## BaSrOTe in #123
MS2 results
remark: doubtful
hole conductivity effective mass (directional harmonic mean): 1.088 m₀

## wurtzite GaAs in #186
GLLB-SC results
hole conductivity effective mass (directional harmonic mean): 0.126 m₀
lab value: GaAs (zinc blende, F-43m): hole mass 0.5 m_e

## Ca2HfZrO6 in P4/mmm
r2SCAN meta-GGA results
remark: doubtful
hole conductivity effective mass (directional harmonic mean): 1.316 m₀

## ordered CuCl0.8Br0.2 in #139
DFT (PBE) results
hole conductivity effective mass (directional harmonic mean): 0.809 m₀

## KLaMg2O4 in #123
DFT (PBEsol) results
remark: doubtful
hole conductivity effective mass (directional harmonic mean): 1.581 m₀

## ordered Cd0.25Mg0.5Zn0.25S0.75Se0.25 in #8
PBEsol+D3(BJ) results
hole conductivity effective mass (directional harmonic mean): 0.485 m₀

## SrZrCO in P3m1
SCAN results
remark: doubtful
hole conductivity effective mass (directional harmonic mean): 1.658 m₀

## InGa2PAs2 in #44, (001) biaxial strain, ε = -3%
DFT (PBEsol) results
hole conductivity effective mass (directional harmonic mean): 0.075 m₀
E_strained − E_unstrained: 15.04 meV atom⁻¹
mean biaxial stress (tension positive): -3.483 GPa

## Ag2BiO3 in #7
r2SCAN meta-GGA results
hole conductivity effective mass (directional harmonic mean): 1.211 m₀

## Ca4NSbBr2 in I-4m2, at 4 GPa
DFT (PBEsol) results
remark: doubtful
hole conductivity effective mass (directional harmonic mean): 0.806 m₀

## Li4TaBiNb2O12 in R3, +3% uniaxial strain along [0001], other dimensions held
optB88-vdW results
hole conductivity effective mass (directional harmonic mean): 2.183 m₀

## LuVS4 in #141, [110] axis strained by -3%, remaining dimensions unchanged
r2SCAN meta-GGA results
hole conductivity effective mass (directional harmonic mean): 1.155 m₀
E_strained − E_unstrained: 5.843 meV atom⁻¹
σ (uniaxial, tension positive): -2.487 GPa

## ordered AlAs0.5Sb0.5 in #156
MS2 results
hole conductivity effective mass (directional harmonic mean): 0.281 m₀

## ordered Al2S1.5Se1.5 in #10, +1.5% uniaxial deformation along [100]
PBEsol+D3(BJ) results
remark: doubtful
hole conductivity effective mass (directional harmonic mean): 0.460 m₀

## Li2MgNb2O7 in #139
DFT (PBEsol) results
remark: doubtful
hole conductivity effective mass (directional harmonic mean): 1.998 m₀

## Sc2YN3 in Immm
SCAN results
hole conductivity effective mass (directional harmonic mean): 0.366 m₀